Computed values

* (010) CsHgFCl2 surface (No. 11), 4.5 Å thick layer: sX-LDA (remark: doubtful: it includes the strain energy of another functional's geometry) specific surface energy 0.20 J/m^2
* ScHfPd6 (No. 194), manganese replacing scandium, 1 out of 4: HSE06 average DOS within approximately ±0.4 eV of the Fermi level 0.254 states/eV per atom, near-EF spin polarization 1.33 %, total spin moment ms of the cell 4.293 Bohr magnetons, maximum spin magnetic moment on a single atom 4.509 Bohr magnetons
* CdMn2Br6 (No. 12): LDA net magnetization 1.11 Bohr magnetons per atom
* Sr2HfSnO6 (No. 14), niobium replacing hafnium, 1 out of 4: PBEsol total spin moment ms of the cell 1 Bohr magnetons, maximum spin magnetic moment on a single atom 0.466 Bohr magnetons
* CaPdBN (No. 129): PBEsol G_Hill 71.94 GPa, polycrystalline Young's modulus (Hill) 182.9 GPa, second-order elastic constant C11 203.4 GPa, second-order elastic constant C12 93.42 GPa, second-order elastic constant C13 83.38 GPa, second-order elastic constant C33 278.9 GPa
* CaNiAsN (P4/nmm), (100) surface, 5.5 Å film: PBEsol specific surface energy 1.20 J/m^2
* (100) Ti4Al surface (No. 74), 8.8 Å thick layer: MACE-MPA-0 (machine-learned potential) specific surface energy 1.69 J/m^2
* La4Ti3O12 (No. 148), iron replacing titanium (site 2 of 2), 1 out of 6: r²SCAN total spin moment ms of the cell 4 Bohr magnetons, maximum spin magnetic moment on a single atom 3.312 Bohr magnetons